Computed values

- Rb2NaTeH (space group P4/mmm, No. 123): DFT-LDA V/N 28.6 Å³ per atom
- Y2AgC (space group R-3m, No. 166): r2SCAN meta-GGA D(E) averaged from about 0.2 eV below to about 0.2 eV above E_F 0.871 states/eV per atom, mean carrier speed at the Fermi energy 3.082 10⁵ m/s, direction-averaged Drude plasma frequency 3.542 eV, ħω_p,ab 3.848 eV, ħω_p,c 2.834 eV, product of resistivity and electron mean free path, averaged over directions 13.65 10⁻¹⁶ Ω m²
- MgCdZn3Se5 (space group Imm2, No. 44): AM05 m_h* (harmonic average over directions) 0.312 m_e
- Ga3AlP2Sb2 (space group Cmm2), +4.5% uniaxial strain along [001], other dimensions held: r2SCAN meta-GGA strain energy 16.41 meV per atom, axial stress under uniaxial loading (tensile positive) 4.696 GPa
- BaSrTe2 (space group P4/mmm), at 3 GPa: PET-OMAD-S (machine-learned potential) V/N 36.3 Å³ per atom
- kawazulite (Bi2Te2Se), +3% uniaxial strain along [1-100]: evGW@r2SCAN calculated minimum direct band gap 0.511 eV [lab value: Bi2Te2Se (R-3m): band gap 0.3 eV (n-type)]
- Hf2NiIr (space group Fm-3m, No. 225): DFT (PBEsol) incompressibility 195 GPa
- La2YCd (space group P4/mmm, No. 123): PET-OMAD-S (machine-learned potential) incompressibility 39 GPa